Computed values

With r2SCAN, we obtain for aragonite-type NdBO3 a bulk over shear modulus of 2.12, a longitudinal sound speed of 5.92 km/s, a transverse sound speed of 3.18 km/s, a mean sound speed of 3.56 km/s, a Debye temperature of 466 K and a minimum lattice thermal conductivity of 1.3 W/(m K).
Calculations on Y2Ni4IrAs3 (space group P-4m2) with r2SCAN yield a mean Bader charge (Y) of 1.77 e, a mean Bader charge (Ni) of -0.19 e, a mean Bader charge (Ir) of -0.86 e and a mean Bader charge (As) of -0.64 e.
Calculations on CuInHfTe3 (space group P21/m) with HSE06 yield a calculated band gap of 0.42 eV.
With r2SCAN, we obtain for the Ba-Sr-Ga-Al compound Ba2Sr3GaAl5 (space group P-6m2, #187) (remark: metallic, and in good metals electrons carry most of the heat) a bulk over shear modulus of 1.92, a longitudinal sound speed of 3.88 km/s, a transverse sound speed of 2.15 km/s, a mean sound speed of 2.39 km/s, a Debye temperature of 230 K and a minimum lattice thermal conductivity of 0.47 W/(m K).
Calculations on CrGeWO6 (space group P42nm) with r2SCAN+U shifted to the HSE06 gap yield a refractive index at long wavelengths of 2.38, an electronic permittivity of 5.68, a refractive index at 589 nm of 2.61, a birefringence at long wavelengths of 0.142, a birefringence at 589 nm of 0.092 and an onset of direct absorption at 1 per μm of 2.27 eV.
With r2SCAN, we obtain for the Y-Ga-Al compound Y3Ga4Al2 (space group C2/m, #12) a permittivity at 633 nm (ε1) of 7.1 and a permittivity at 633 nm (ε2) of 13.
Calculations on the Ti-Cr-Pt compound Ti3CrPt12 (space group P4/mmm, #123) with r2SCAN yield a magnetisation of 0.17 T and a spin polarisation at Fermi level of 29 %.
Calculations on the nickel manganese silicide Ni2MnSi (space group Fm-3m, #225) with r2SCAN yield a volume of 11.3 Å³/atom.
With r2SCAN, we obtain for Ca8GaSn2 (space group C2/m) a nearest neighbours (Ca–Ga) of 3.10 Å and a nearest neighbours (Ca–Sn) of 3.19 Å.
Calculations on BaSeS2 (space group P-421m, #113) with r2SCAN+rVV10 yield an electron mass (in the ab plane) of 0.60 m_e and an electron mass (along c) of 1.6 m_e.
Calculations on the scandium rhodium germanide Sc4Rh3Ge (space group Pmmm, #47) with r2SCAN yield a width of hyperbolic range of 0.00 eV and a mean interband ε2 from 800 to 2500 nm of 42.
Calculations on the Ti-Mo-Co compound TiMoCo6 (space group Pmm2, #25) with r2SCAN yield a net moment of 0.00 μB/atom.